Calculated properties

gaseous WHF3 (name: trifluorohydridotungsten) was studied in ωB97M-V//ωB97X-D3(BJ) (remark: a ground state's spin is unsure), where its W 5d share of the extra electron's orbital in the relaxed anion equals 70 %, its W 6s share of the extra electron's orbital in the relaxed anion equals 29 % and its root-mean-square radius of the extra electron's orbital in the relaxed anion equals 1.5 Å.
gaseous WH2F (name: fluorodihydridotungsten) was studied in ωB97M-V//ωB97X-D3(BJ), where its W 5d share of the extra electron's orbital in the relaxed anion equals 74 %, its H 1s share of the extra electron's orbital in the relaxed anion equals 9 %, its W 6s share of the extra electron's orbital in the relaxed anion equals 9 %, its share of the extra electron's orbital in the relaxed anion that lies outside the free atoms' occupied shells equals 5 % and its root-mean-square radius of the extra electron's orbital in the relaxed anion equals 1.6 Å.
Within ωB97M-V//ωB97X-D3(BJ), gaseous W(CO)(NH3) (name: ammine(carbonyl)tungsten) (remark: spin-contaminated) is found to have a W 5d share of the extra electron's orbital in the relaxed anion of 46 %, a C 2p share of the extra electron's orbital in the relaxed anion of 30 %, a O 2p share of the extra electron's orbital in the relaxed anion of 20 % and a root-mean-square radius of the extra electron's orbital in the relaxed anion of 1.7 Å.
Within ωB97M-V//ωB97X-D3(BJ), gaseous WO (name: tungsten monoxide) is found to have a W 5d share of the extra electron's orbital in the relaxed anion of 51 %, a O 2p share of the extra electron's orbital in the relaxed anion of 18 %, a share of the extra electron's orbital in the relaxed anion that lies outside the free atoms' occupied shells of 31 % and a root-mean-square radius of the extra electron's orbital in the relaxed anion of 2.0 Å.